Computed values

r2SCAN+rVV10 gives CF3 adsorbed on bare monoclinic ZrO2(-111) (coverage 0.75 per nm², reacted: split into CF (on O) and 2 × F (on Zr), 2 C-F bonds opened) (remark: not checked against measurements; other products may be lower) a reactive adsorption energy relative to the gas-phase molecule (negative = exothermic) of -3.01 eV.

ωB97M-V//r2SCAN+rVV10 predicts that HCOOH adsorbate on bixbyite In₂O₃(111) bearing 3.4 bridging F per nm² from fluorination (coverage 0.56 per nm², reacted: split into CHO2 (on In) and H (on O), 1 O-H bond opened) (remark: not checked against measurements; other products may be lower) has a reactive adsorption energy relative to the gas-phase molecule (negative = exothermic) of -1.95 eV.

ωB97M-V//r2SCAN+rVV10 gives InMe3 adsorbed on GaAs(100)-(2×2), ending in As dimers with one H each (coverage 0.78 per nm², reacted: split into InC2H6 (on As) and CH3 (on As), 1 In-C bond opened) (remark: not checked against measurements; other products may be lower) a reactive adsorption energy relative to the gas-phase molecule (negative = exothermic) of -1.90 eV.

r2SCAN+rVV10 predicts that acetylacetone (enol) adsorbed on GaN(0001), with H on three in four of the top Ga atoms (coverage 0.95 per nm², reacted: C5H9O2 (with H from the surface, on Ga)) (remark: not checked against measurements; the slab has an unscreened polarization field; other products may be lower) has a reactive adsorption energy relative to the gas-phase molecule (negative = exothermic) of -2.07 eV.

ωB97M-V//r2SCAN+rVV10 predicts that SiMe3(NHSiMe3) adsorbed on bare wurtzite ZnO(10-10) (coverage 0.54 per nm², reacted: split into Si2C5H16N (on O and Zn) and CH3 (on Zn), 1 Si-C bond opened) (remark: not checked against measurements; other products may be lower) has a reactive adsorption energy relative to the gas-phase molecule (negative = exothermic) of -2.71 eV.

r2SCAN+rVV10 gives EtOH adsorbed on bare tetragonal SrTiO3(001), SrO-ended (coverage 0.83 per nm², reacted: split into C2H5O (on Sr) and H (on O), 1 O-H bond opened) (remark: not checked against measurements; the real surface's reconstruction is left out) a reactive adsorption energy relative to the gas-phase molecule (negative = exothermic) of -1.61 eV.

ωB97M-V//r2SCAN+rVV10 predicts that OH adsorbed on α-cristobalite SiO2(101) with 4.9 Cl per nm² (coverage 0.61 per nm², reacted: its O on 1 Si, Cl came loose from the slab, and in the surface 1 Si-Cl bond opened) (remark: not checked against measurements; other products may be lower) has a reactive adsorption energy relative to the gas-phase molecule (negative = exothermic) of -1.21 eV.

HSE06-D3//r2SCAN+rVV10 gives CF₃ adsorbed on Si(111)-(1×1)-H with monolayer H termination of the top Si atoms (coverage 0.87 per nm², reacted: CHF3 (with H from the surface, unbound)) (remark: not checked against measurements; other products may be lower) a reactive adsorption energy relative to the gas-phase molecule (negative = exothermic) of -1.41 eV.

HSE06-D3//r2SCAN+rVV10 predicts that GaMe3 adsorbed on Ge(100)-(2×1), with one SH and one H on each dimer, and every SH on the same side of the row (coverage 0.78 per nm², reacted: split into GaC2H7S (with SH from the surface, unbound) and CH3 (on Ge), 1 Ga-C bond opened) (remark: not checked against measurements; other products may be lower) has a reactive adsorption energy relative to the gas-phase molecule (negative = exothermic) of -1.05 eV.

RPBE-D3//r2SCAN+rVV10 predicts that Sn(NMe2)4 adsorbed on hydroxylated monoclinic HfO2(001), with 7.6 bridging OH per nm² (coverage 0.95 per nm², reacted: SnC8H25N4 (with H from the surface, on Hf and O)) (remark: not checked against measurements; other products may be lower) has a reactive adsorption energy relative to the gas-phase molecule (negative = exothermic) of -2.05 eV.

rev-vdW-DF2//r2SCAN+rVV10 predicts that SiH2(NEt2)2 adsorbed on fluorinated rutile SnO2(110), with 4.7 terminal F and 4.7 bridging F per nm² (coverage 0.58 per nm², reacted: split into SiC8H21N2F (with F from the surface, unbound) and H (on Sn), 1 Si-H bond opened) (remark: not checked against measurements; depends on the slab's thickness; other products may be lower) has a reactive adsorption energy relative to the gas-phase molecule (negative = exothermic) of -2.63 eV.